[r2SCAN+SOC] Y₈SbB₁₈ (space group R3m), middle dopant–dopant configuration: DOS within ~0.4 eV of EF = 0.265 states/eV per atom
[r²SCAN] MnCu₃LiSe₄ (space group P4̄3m), Mn-site Cr, substitution level 1/4: DOS within ~0.4 eV of EF = 0.468 states/eV per atom, spin polarization ratio near the Fermi energy = 59.52 %, net spin magnetic moment per cell = 11 μ_B, maximum local spin moment = 3.818 μ_B
[PBEsol] TaB₂ (space group P3̄m1), Ta-site Y, substitution level 1/18: DOS within ~0.4 eV of EF = 0.305 states/eV per atom
[PBEsol] AlCo₂RuC (space group P4/mmm): DOS within ~0.4 eV of EF = 0.670 states/eV per atom, spin polarization ratio near the Fermi energy = -14.97 %, maximum local spin moment = 0.409 μ_B
[GFN1-xTB (tight binding)] SnSi₃C₂Ge₂ (space group Pm), neutral vacancy on the Si sublattice (site 5 of 6), 32 atoms per supercell: DOS within ~0.4 eV of EF = 0.298 states/eV per atom
[HSE06] Rh4SiP (space group R-3m), S substituting for P, 1 in 4: DOS within ~0.4 eV of EF = 0.335 states/eV per atom
[r²SCAN] Rh₂MoMg (space group P4/mmm): DOS within ~0.4 eV of EF = 0.627 states/eV per atom
[HSE03] Al₂Cu₂PtRhTi₂ (space group P4̄m2), neutral vacancy on the Pt sublattice, 32 atoms per supercell: DOS within ~0.4 eV of EF = 0.500 states/eV per atom
[TM] La9In3O2 (space group P-3m1): DOS within ~0.4 eV of EF = 0.966 states/eV per atom
[PBEsol] InY₄S₂ (space group P2₁/m), In-site Ge, substitution level 1/4: DOS within ~0.4 eV of EF = 0.632 states/eV per atom
[PBEsol] Ni₄Ru₄WMo (space group Amm2): DOS within ~0.4 eV of EF = 1.224 states/eV per atom, Hill-averaged shear modulus GH = 117.2 GPa, E_Hill = 309.0 GPa, ω_max(Γ) of the simulation cell = 254.9 cm⁻¹, mixing enthalpy with respect to I4mm MoRu₂Ni₂ and I4mm WRu₂Ni₂ = -0.990 meV per atom, Poisson's ratio from the Hill-averaged bulk and shear moduli = 0.319
[PBEsol] TiTa₄C₅ (space group R3̄m), Ta-site Hf (site 2 of 2), substitution level 1/16: DOS within ~0.4 eV of EF = 0.302 states/eV per atom
[LDA] Al₃In₃N₂As₄ (space group P3m1), As-site S (site 3 of 4), substitution level 1/12: DOS within ~0.4 eV of EF = 0.093 states/eV per atom
[LDA] Pt₇MgCa₂P₃ (space group I4̄m2): DOS within ~0.4 eV of EF = 0.333 states/eV per atom
[rev-vdW-DF2] Y4AsP2 (space group P21/m): DOS within ~0.4 eV of EF = 0.589 states/eV per atom
[r²SCAN] Zr₃Mg (space group P4/mmm): DOS within ~0.4 eV of EF = 0.924 states/eV per atom